Computed values

Calculations on a freestanding 0.61-nm-thick (110)-oriented thin film of nickel monoaluminide (NiAl) (Pm-3m) (3 atomic layers, with 8.6 F atoms/nm² adsorbed in an ordered layer on the top face) with PBEsol on rescaled r²SCAN geometries (remark: not checked against measurements) yield an adsorption energy per F atom (against ½ F2, negative if bound, without zero-point energy) of -3.76 eV.
With PBEsol on rescaled r²SCAN geometries, we obtain for a freestanding 0.71-nm-thick (111)-oriented thin film of scandium trialuminide (Al<sub>3</sub>Sc) (Pm-3m) (3 atomic layers, with 3.5 F atoms/nm² adsorbed in an ordered layer on the top face) (remark: not checked against measurements) an adsorption energy per F atom (against ½ F2, negative if bound, without zero-point energy) of -4.47 eV.
Calculations on a freestanding 1.13-nm-thick (110)-oriented thin film of moly disilicide (MoSi<sub>2</sub>) (I4/mmm) (5 atomic layers, with 5.6 F atoms/nm² adsorbed in an ordered layer on the top face) with PBEsol on rescaled r²SCAN geometries (remark: not checked against measurements) yield an adsorption energy per F atom (against ½ F2, negative if bound, without zero-point energy) of -3.60 eV.
Calculations on a freestanding 1.17-nm-thick (010)-oriented thin film of nickel monosilicide (NiSi) (Pnma) (7 atomic layers, with 3.5 F atoms/nm² adsorbed in an ordered layer on the top face) with RPBE on rescaled r²SCAN geometries (remark: not checked against measurements) yield an adsorption energy per F atom (against ½ F2, negative if bound, without zero-point energy) of -4.04 eV.
Calculations on a freestanding 0.61-nm-thick (111)-oriented thin film of cobalt disilicide (CoSi<sub>2</sub>) (Fm-3m) (6 atomic layers, both faces Si-terminated and cut 0.77 Å above the next Co layer, with 8.2 F atoms/nm² adsorbed in an ordered layer on the top face) with PBEsol on rescaled r²SCAN geometries (remark: not checked against measurements) yield an adsorption energy per F atom (against ½ F2, negative if bound, without zero-point energy) of -3.64 eV.
With r2SCAN meta-GGA, we obtain for a free-standing 0.62 nm thick (111) film of NiSi2 (Fm-3m) (6 atomic layers, both faces Si-terminated and cut 0.78 Å above the next Ni layer, with 8 F atoms/nm² adsorbed in an ordered layer on the top face) (remark: not checked against measurements) an adsorption energy per F atom (against ½ F2, negative if bound, without zero-point energy) of -4.15 eV.